First-principles data

hexagonal AlSc2(10-12) surface [P6_3/mmc, No. 194] / r²SCAN / electron work function: 3.7 eV
rhombohedral Ni3C(10-14) surface [R-3c, No. 167], spin-paired calculation / PBEsol / electron work function: 4.8 eV
tetragonal Ru4TaSc3(104) surface [I4/mmm, No. 139] / r²SCAN / electron work function: 3.6 eV
UAl [Pmma], (111) surface / r²SCAN / electron work function: 3.7 eV
Nb5Te4 [I4/m], (100) surface / r²SCAN / electron work function: 4.0 eV
tetragonal OsZr3(001) surface [I-42m, No. 121] / r²SCAN / electron work function: 3.3 eV
hexagonal Ga2Cu3Sc(10-14) surface [P6_3/mmc, No. 194] / r²SCAN / electron work function: 4.1 eV
monoclinic Ni6FeZr2(130) surface [C2/m, No. 12] / r²SCAN / electron work function: 4.1 eV
rhombohedral Cr2Ta2C3(10-14) surface [R-3m, No. 166] / r²SCAN / electron work function: 3.8 eV
ScRu2Al [P4/mmm], (211) surface / r²SCAN / electron work function: 4.0 eV
Ca3Ag2Sn3 [Cmcm], (010) surface / r²SCAN / electron work function: 3.2 eV
Sc6CoTe2 [P-62m], (10-10) surface / r²SCAN / electron work function: 3.2 eV